First-principles data

| crystal | case | method | ∫(ρ↑ − ρ↓) dV over the atom's Voronoi cell [electrons] | net s-electron spin within the atom's projector augmented-wave sphere [electrons] | p-projected spin magnetization within the atom's PAW sphere [electrons] | d-projected spin magnetization within the atom's PAW sphere [electrons] |
|---|---|---|---|---|---|---|
| baddeleyite-type hafnium oxide | copper interstitial next to an aluminum-on-hafnium substitution (Cu_i–Al_Hf), charge +1, spin 1/2, about C1 symmetry, nucleus: Cu with 5 O at 1.90 to 2.30 Å, 1 Al at 2.49 Å and 1 Hf at 2.69 Å, part of the defect and with the most spin | HSE06 | 0.668 | 0.002 | -0.005 | 0.686 |